Si0.5Ge0.5(100)-(2×1), with one H on each dimer atom, etch step (*Ge)2(*SiH)Ge• + HBr(g) → (*Ge)2(*SiH)GeBr + H(g) (the dangling bond taking Br from HBr), 1.22 nm² cell
functional: rev-vdW-DF2//r2SCAN+rVV10
remark: not checked against measurements; one random arrangement of the alloy
energy change on adsorption of the intact reactant (negative if bound): -0.30 eV
overall reaction energy (isolated reactants to isolated products): 0.71 eV
ΔE_rxn from isolated reactants to adsorbed products (before desorption): 0.69 eV
energy required to desorb the volatile reaction product: 0.01 eV